DFT results

Q: What does LAK on r2SCAN geometries give for an O atom (bonded to 2 Ga and 2 Zn at 1.90 to 2.15 Å) in a-InGaZnO (In:Ga:Zn = 2:3:1) (quenched, defect-free, sample ID 8) (remark: such values missed their lab check; a learned potential made the glass; the sign means little, as η is near 1)?
A: The quadrupole coupling C_Q of ¹⁷O is -2.30 MHz.

Q: What does HSE06 on r2SCAN+rVV10 geometries give for ZrO₂:(Ba,W) in the polar Pca2₁ phase, on 3.12% and 3.12% of cation sites respectively (zero external stress, one special quasi-random Zr₃₀BaWO₆₄ cell, domain-wall-free switching with interchange of the spacer and polar layers) (remark: not checked against measurements)?
A: The switching barrier is 26.8 meV per formula unit.

Task: estimate the LAK on r2SCAN geometries result for an O atom (bonded to 4 In at 2.10 to 2.32 Å) in amorphous In-Ga-Zn oxide (In:Ga:Zn = 3:2:1) (defect-free, quenched sample 6) (remark: such values missed their lab check; a learned potential made the glass).
Answer: quadrupole coupling C_Q of ¹⁷O 1.23 MHz

Q: What does LAK ΔSCF on r2SCAN geometries give for a-InGaZnO (In:Ga:Zn = 2:1:1) (without defects) (remark: such values missed their lab check; a learned potential made the glass)?
A: The change in the mean binding-energy difference O 1s less In 3d (relative to crystalline In2O3, highest of 8 quenched samples) is 0.11 eV, the scatter (1σ) of the change in the mean binding-energy difference O 1s less In 3d (over 8 quenched samples) is 0.04 eV, the change in the mean binding-energy difference O 1s less Zn 2p (relative to crystalline ZnO, mean over 8 quenched samples) is -0.42 eV, the change in the mean binding-energy difference O 1s less Zn 2p (relative to crystalline ZnO, lowest of 8 quenched samples) is -0.54 eV, the change in the mean binding-energy difference O 1s less Zn 2p (relative to crystalline ZnO, highest of 8 quenched samples) is -0.21 eV and the scatter (1σ) of the change in the mean binding-energy difference O 1s less Zn 2p (over 8 quenched samples) is 0.1 eV.

Task: estimate the B3LYP-D4/C-PCM result for the second transition state in the aqueous cleavage of the Si-O bond of Si(OSiH3)(OH)2-OSiH3 (a cluster model of SiO2) by H3PO4 (1 further explicit water, etchant at 1 mol/L, associative path; at this point: H transfer).
Answer: Si-O distance (bond to the leaving group) 1.846 Å and magnitude of the imaginary frequency 403 cm-1

Task: estimate the PBE0-D3(BJ)//ωB97X-D3(BJ) result for the gas-phase dissociative ionization e⁻ + Mg(EtCp)(OH) → Mg(EtCp)⁺ + OH + 2 e⁻ (remark: not checked against measurements).
Answer: thermochemical threshold energy at 0 K 10.88 eV

Task: estimate the r2SCAN+rVV10 result for the band of the O-C stretch of CH2 bonded to C and O (mixed with the bend of OH bonded to Si; the higher in wavenumber of 2 such; one mode per cell) at the reacting site after the step O-HfCl3* + glycol → O-HfCl2(OCH2CH2OH)* + HCl (earlier: HfCl4 binds at O-H and loses Cl as HCl) on (101) surface of α-cristobalite SiO₂ with 4.9 Q³ silanols/nm² (A_cell = 1.6 nm²) (remark: such values missed their lab check in r2SCAN+rVV10; the product may have lower forms).
Answer: harmonic wavenumber 1092 cm-1

Q: What does HSE06 on r2SCAN geometries give for cerium-doped Ga₂O₃ in the α (R-3c) phase (Ce on 3.12% of Ga sites, 1.3×10²¹ Ce atoms per cm³) (periodically doped with neutral impurities, r2SCAN cell parameters from before doping, excluding SOC) (remark: not checked against measurements)?
A: The magnetic moment per dopant is 1 μB, the magnetic moment on Ce is 0.93 μB and the magnetic moment on Ce's neighbors is -0.02 μB.